{"compound": "Y3Pd20P6", "space_group": "Fm-3m", "system": "(100) surface, ending in YPd4P4 over 4 Pd", "method": "r²SCAN", "E_vac − EF [eV]": 4.42}
{"compound": "InCuHo(0001) slab", "space_group": "P-62m", "system": "top layer Ho3Cu, then Cu2In3", "method": "r²SCAN", "E_vac − EF [eV]": 3.21}
{"compound": "Al7CuLaCa(1 1 2) slab", "space_group": "P4mm", "system": "top layer half a plane of Al, then Al and CaLaAl4", "method": "r²SCAN", "E_vac − EF [eV]": 3.91}
{"compound": "InBi", "space_group": "P4/nmm", "system": "(101) surface, ending in In over Bi", "method": "r2SCAN+rVV10", "E_vac − EF [eV]": 4.14}
{"compound": "Sc2Cu2Zn3", "space_group": "C2/m", "system": "(20-1) surface, ending in half a plane of Sc over Zn", "method": "r²SCAN", "E_vac − EF [eV]": 3.15}
{"compound": "Ti3Fe2Ga3", "space_group": "P-62m", "system": "(10-10) surface, ending in half a plane of TiGa over Ga", "method": "r²SCAN", "E_vac − EF [eV]": 4.21}
{"compound": "Sr3Li2(1 0 0) slab", "space_group": "P42/mnm", "system": "top layer Sr, then Sr and 2 Li", "method": "r²SCAN", "E_vac − EF [eV]": 2.68}
{"compound": "LaNiGa2", "space_group": "Cmmm", "system": "(131) surface, ending in Ni over Ga", "method": "r²SCAN", "E_vac − EF [eV]": 3.44}
{"compound": "V10Mn", "space_group": "C2/m", "system": "(20-1) surface, ending in V over V, V, V, V and Mn", "method": "r²SCAN", "E_vac − EF [eV]": 3.87}
{"compound": "PtSrSbO6(10-10) slab", "space_group": "P312", "system": "top layer Sb, then 2 O", "method": "r²SCAN", "E_vac − EF [eV]": 5.93}
{"compound": "Mn3Ru3ZnP4", "space_group": "P-6m2", "system": "(11-20) surface, ending in P over Ru", "method": "r²SCAN", "E_vac − EF [eV]": 4.37}
{"compound": "AlMgY(10-10) slab", "space_group": "P-62m", "system": "top layer Mg, then Al", "method": "r²SCAN", "E_vac − EF [eV]": 3.87}
{"compound": "brownmillerite GaMnCa2O5(1 0 0) slab", "space_group": "Ima2", "system": "top layer Ca, then O", "method": "r²SCAN", "E_vac − EF [eV]": 2.86}
{"compound": "Ir2La5(0 0 1) slab", "space_group": "C2/c", "system": "top layer LaIr, then La", "method": "r²SCAN", "E_vac − EF [eV]": 2.91}
{"compound": "HfMg3Sc4(1 0 4) slab", "space_group": "P4/mmm", "system": "top layer HfMg3Sc4, then HfMg3Sc4", "method": "r²SCAN", "E_vac − EF [eV]": 3.89}
{"compound": "NiCaAs(10-10) slab", "space_group": "P-6m2", "system": "top layer Ca, then As", "method": "r²SCAN", "E_vac − EF [eV]": 2.26}
{"compound": "MoNbTa2B4(0 0 1) slab", "space_group": "Amm2", "system": "top layer 2 Ta, then 2 B", "method": "r²SCAN", "E_vac − EF [eV]": 4.20}
{"compound": "RuTa2(1 0 3) slab", "space_group": "I4/mmm", "system": "top layer RuTa2, then RuTa2", "method": "r²SCAN", "E_vac − EF [eV]": 4.56}
{"compound": "Ir2Ti2La(0 0 1) slab", "space_group": "I4/mmm", "system": "top layer La, then Ir", "method": "r²SCAN", "E_vac − EF [eV]": 2.45}
{"compound": "MnCr2Mo3B4(0 1 0) slab", "space_group": "Amm2", "system": "top layer B, then MoMnB2", "method": "r²SCAN", "E_vac − EF [eV]": 5.16}
{"compound": "Ru4Al13", "space_group": "C2/m", "system": "(010) surface, ending in 2 Ru over half a plane of Al, 2 Al, 8 Al and Ru8Al17", "method": "r²SCAN", "E_vac − EF [eV]": 4.41}
{"compound": "Sc4CN(2 0 -1) slab", "space_group": "P2/m", "system": "top layer Sc, then Sc, N and Sc", "method": "r²SCAN", "E_vac − EF [eV]": 3.70}
{"compound": "Ho5Mg24", "space_group": "I-43m", "system": "(211) surface, ending in Mg over 2 Mg and 2 Mg", "method": "r²SCAN", "E_vac − EF [eV]": 3.58}
{"compound": "D03 W3Ta(1 0 0) slab", "system": "top layer half a plane of TaW, then 2 W", "method": "r²SCAN", "E_vac − EF [eV]": 3.71}